Simulation summary

non-crystalline Si3N4 with 4.3 surface NH2 and 4.3 surface NH per square nanometer, reaction Mo(CO)6 → Mo(CO)5* + CO, 1.16 nm² cell, gas at 10 Pa | transition-state theory on r²SCAN+rVV10 (remark: not checked against measurements; its edge-sharing tetrahedra may be unusually reactive; one patch of a glass that a learned potential made; the slab has a lower form) | E_a for desorption of the gaseous product (Arrhenius, 250 °C) 0.22 eV | log10(A_des / s⁻¹) for the gaseous product at 250 °C 14.4 | log10[k_des(product) (s⁻¹)] at 250 °C 12.2
amorphous RuO2 film on Ru(0001) bearing 3.8 OH/nm² (model of the native oxide on Ru), reaction OH* + aniline → NHPh* + H2O, 1.57 nm² cell, gas at 10 Pa | transition-state theory on r²SCAN+rVV10 (remark: not checked against measurements; one patch of a glass that a learned potential made) | E_a for desorption of the gaseous product (Arrhenius, 250 °C) 0.85 eV | log10(A_des / s⁻¹) for the gaseous product at 250 °C 17.0 | log10[k_des(product) (s⁻¹)] at 250 °C 8.8
amorphous Al2O3 film surface with an areal OH density of 7.2/nm², reaction O-H* + Ta(NMe2)5 → O-Ta(NMe2)4* + HNMe2 (Ta(NMe2)5 = pentakis(dimethylamido)tantalum), 1.11 nm² cell, gas at 10 Pa | transition-state theory on optB88-vdW//r²SCAN+rVV10 (remark: not checked against measurements; one patch of a glass that a learned potential made; other bonds change too; the slab has a lower form) | E_a for desorption of the gaseous product (Arrhenius, 250 °C) 0.85 eV | log10[k_des(product) (s⁻¹)] at 250 °C 10.1
amorphous Si2N2O slab bearing NH2 (1.7 nm⁻²), OH (3.4 nm⁻²) and NH (3.4 nm⁻²), reaction O-H* + MoCl5 → O-MoCl4* + HCl at a full inhibitor layer of (dimethylamino)trimethylsilane (bound by SiMe3(NMe2) + H* → SiC3H9* + C2H7N; 2.5 per nm²), less one molecule per cell,, 1.18 nm² cell, gas at 10 Pa | transition-state theory on r²SCAN+rVV10 (remark: not checked against measurements; its edge-sharing tetrahedra may be unusually reactive; one patch of a glass that a learned potential made; the slab has a lower form; with estimated vibrations) | E_a for desorption of the gaseous product (Arrhenius, 400 °C) 0.30 eV | log10(A_des / s⁻¹) for the gaseous product at 400 °C 12.8 | log10[k_des(product) (s⁻¹)] at 400 °C 10.6
hydroxylated monoclinic ZrO2(-111) with 4.5 bridging OH nm⁻², reaction C6H11O* + H2O → C6H12O + OH* at a full inhibitor layer of 3-hexyne (bound by hexyne + H* → C6H11*; 3.0 per nm²), 1.33 nm² cell, gas at 10 Pa | transition-state theory on ωB97M-V//r²SCAN+rVV10 (remark: r2SCAN+rVV10 missed its lab check on layers' densities and losses) | E_a for desorption of the gaseous product (Arrhenius, 250 °C) 1.03 eV | log10[k_des(product) (s⁻¹)] at 250 °C 8.5
methylated a-SiO2 (SiOCH model) with 2.8 Si-CH3 and 1.4 OH per nm², reaction OH* + CF3C2H4SH → C3H4F3S* + H2O, 1.45 nm² cell, gas at 10 Pa | transition-state theory on ωB97M-V//r²SCAN+rVV10 (remark: not checked against measurements; one patch of a glass that a learned potential made; the slab may have a lower form) | E_a for desorption of the gaseous product (Arrhenius, 250 °C) 0.23 eV | log10[k_des(product) (s⁻¹)] at 250 °C 12.2
amorphous TiO2 film surface with an areal OH density of 4.1/nm², reaction O-H* + Hf(MeCp)2Me2 → O-Hf(MeCp)2Me* + CH4 (Hf(MeCp)2Me2 = dimethylbis(methylcyclopentadienyl)hafnium), 1.46 nm² cell, gas at 10 Pa | transition-state theory on HSE06-D3(BJ)//r²SCAN+rVV10 (remark: not checked against measurements; one patch of a glass that a learned potential made) | E_a for desorption of the gaseous product (Arrhenius, 250 °C) 0.22 eV | log10[k_des(product) (s⁻¹)] at 250 °C 10.8
H-passivated Si(100)-2×1 with each dimer atom bonded to one H, reaction Si-H* + HfCl4 → Si-Cl* + HfHCl3, 1.18 nm² cell, gas at 10 Pa | transition-state theory on optB88-vdW//r²SCAN+rVV10 (remark: not checked against measurements) | E_a for desorption of the gaseous product (Arrhenius, 250 °C) 0.58 eV | log10[k_des(product) (s⁻¹)] at 250 °C 11.8
model native oxide of W: a-WO3, 4.1 OH nm⁻², reaction O-H* + MoO2Cl2 → O-MoO2Cl* + HCl at a full inhibitor layer of bis(dimethylamino)dimethylsilane (bound by SiMe2(NMe2)2 + 2 H* → SiC4H13N* + C2H7N; 2.0 per nm²), less one molecule per cell,, 1.46 nm² cell, gas at 10 Pa | transition-state theory on r²SCAN+rVV10 (remark: not checked against measurements; one patch of a glass that a learned potential made; with estimated vibrations) | E_a for desorption of the gaseous product (Arrhenius, 400 °C) 0.46 eV | log10(A_des / s⁻¹) for the gaseous product at 400 °C 15.7 | log10[k_des(product) (s⁻¹)] at 400 °C 12.3
bare ruthenium(0001), reaction C4H9S* + NH3 → BuSH + NH2* at a full inhibitor layer of butanethiol (bound by BuSH → C4H9S* + ½ H2; 5.7 per nm²), 1.57 nm² cell, gas at 10 Pa | transition-state theory on rev-vdW-DF2//r²SCAN+rVV10 (remark: r2SCAN+rVV10 missed its lab check on layers' densities and losses) | E_a for desorption of the gaseous product (Arrhenius, 250 °C) 0.64 eV | log10[k_des(product) (s⁻¹)] at 250 °C 12.9
native oxide of molybdenum, modeled as amorphous MoO3 with 4.1 OH per nm², reaction O-H* + Hf(OiPr)4 → O-Hf(OiPr)3* + iPrOH (Hf(OiPr)4 = tetraisopropoxohafnium), 1.46 nm² cell, gas at 10 Pa | transition-state theory on HSE06-D3(BJ)//r²SCAN+rVV10 (remark: not checked against measurements; an upper limit; one patch of a glass that a learned potential made; with estimated vibrations) | E_a for desorption of the gaseous product (Arrhenius, 250 °C) 0.83 eV | log10[k_des(product) (s⁻¹)] at 250 °C 7.9
amorphous HfO2 film surface with an areal OH density of 6.7/nm², reaction O-H* + Hf(OtBu)4 → O-Hf(OtBu)3* + tBuOH (Hf(OtBu)4 = tetrakis(tert-butoxo)hafnium) at a full inhibitor layer of butylphosphonic acid (bound by BuPO3H2 + OH* → PC4H10O3* + H2O; 3.3 per nm²), less one molecule per cell,, 1.19 nm² cell, gas at 10 Pa | transition-state theory on rev-vdW-DF2//r²SCAN+rVV10 (remark: not checked against measurements; a surface atom is drawn up, over an unknown barrier; one patch of a glass that a learned potential made; the separated products may be too high; with estimated vibrations) | E_a for desorption of the gaseous product (Arrhenius, 250 °C) 0.89 eV | log10[k_des(product) (s⁻¹)] at 250 °C 10.5
bare molybdenum(110), reaction [C2H5O]* + HfCl4 → Cl* + [C2H5O]HfCl3 at a full inhibitor layer of ethanol (bound by EtOH → C2H5O* + ½ H2; 5.9 per nm²), less one molecule per cell,, 1.54 nm² cell, gas at 10 Pa | transition-state theory on optB88-vdW//r²SCAN+rVV10 (remark: not checked against measurements; the reference layer relaxed to a lower form; with estimated vibrations) | E_a for desorption of the gaseous product (Arrhenius, 250 °C) 1.01 eV | log10[k_des(product) (s⁻¹)] at 250 °C 9.2
amorphous Ta2O5 film surface with an areal OH density of 4.7/nm², reaction [C2H3O2]* + Ru(tmm)(CO)3 → [C2H3O2]Ru(tmm)(CO)2* + CO (Ru(tmm)(CO)3 = tricarbonyl(trimethylenemethane)ruthenium) at a full inhibitor layer of acetic acid (bound by AcOH + OH* → C2H3O2* + H2O; 3.9 per nm²), less one molecule per cell,, 1.27 nm² cell, gas at 10 Pa | transition-state theory on HSE06-D3(BJ)//r²SCAN+rVV10 (remark: not checked against measurements; one patch of a glass that a learned potential made; the slab has a lower form; with estimated vibrations) | E_a for desorption of the gaseous product (Arrhenius, 250 °C) 0.17 eV | log10[k_des(product) (s⁻¹)] at 250 °C 12.7
Cu2O(100) with 5.6 bridging OH per nm² (a model of copper's native oxide), reaction Ru(EtCp)2 → C14H17Ru* + H* (by C-H scission, and then H2O leaves to the gas; Ru(EtCp)2 = bis(ethylcyclopentadienyl)ruthenium) at a full inhibitor layer of aniline (bound by aniline + OH* → C6H6N* + H2O; 4.2 per nm²), less one molecule per cell,, 1.43 nm² cell, gas at 10 Pa | transition-state theory on optB88-vdW//r²SCAN+rVV10 (remark: not checked against measurements; with estimated vibrations) | E_a for desorption of the gaseous product (Arrhenius, 250 °C) 0.91 eV | log10[k_des(product) (s⁻¹)] at 250 °C 7.7
amorphous InGaZnO4 film surface with an areal OH density of 6.9/nm², reaction [C6H6N]* + HfCl4 → Cl* + [C6H6N]HfCl3 at a full inhibitor layer of aniline (bound by aniline + OH* → C6H6N* + H2O; 4.3 per nm²), less one molecule per cell,, 1.16 nm² cell, gas at 10 Pa | transition-state theory on r²SCAN+rVV10 (remark: not checked against measurements; one patch of a glass that a learned potential made; the separated products may be too high; the slab has a lower form; with estimated vibrations) | E_a for desorption of the gaseous product (Arrhenius, 250 °C) 1.11 eV | log10(A_des / s⁻¹) for the gaseous product at 250 °C 20.5 | log10[k_des(product) (s⁻¹)] at 250 °C 9.8